{"formula": "K4U5O15(TeO3)2", "sg": "P-1", "xc": "HSE06", "calculated Eg^dir [eV]": 3.80, "calculated band gap with SOC [eV]": 3.34, "calculated direct gap Eg,dir with spin-orbit coupling included [eV]": 3.44}
{"formula": "Li3Ca2US6", "sg": "C2/m", "xc": "r²SCAN", "total magnetic moment per atom [μB/atom]": 0.00}
{"formula": "Co2ZnSi", "sg": "Fm-3m", "xc": "r²SCAN", "Co–Si nearest-neighbor distance [Å]": 2.41, "Co–Zn nearest-neighbor distance [Å]": 2.41}
{"formula": "ScSe2Br2", "sg": "P-1", "xc": "r2SCAN+rVV10", "Se–Se nearest-neighbor distance [Å]": 2.25, "Sc–Br nearest-neighbor distance [Å]": 2.62}